DFT results

Sc5ZrN4 in C2/m, monoclinic / r2SCAN / shear elastic modulus: 108 GPa / Young's modulus E: 262 GPa
SrThBi2 in R-3m, rhombohedral / r2SCAN+rVV10 / shear elastic modulus: 29 GPa / Young's modulus E: 72 GPa
CoVO4 in Cc, monoclinic / r2SCAN+U / shear elastic modulus: 90 GPa / Young's modulus E: 233 GPa
LaCuAl3 in C2/m / r2SCAN / shear elastic modulus: 50 GPa / Young's modulus E: 125 GPa
Mg8Hg6AlRuTe16 in Cm, monoclinic / r2SCAN+rVV10 / shear elastic modulus: 13 GPa / Young's modulus E: 36 GPa
ScTaAl2 in I4/mmm / r2SCAN / shear elastic modulus: 71 GPa / Young's modulus E: 178 GPa
TiSi2N4 in P-3m1 / r2SCAN / shear elastic modulus: 79 GPa / Young's modulus E: 189 GPa
Sb2O3 in P21/c / r2SCAN / shear elastic modulus: 16 GPa / Young's modulus E: 37 GPa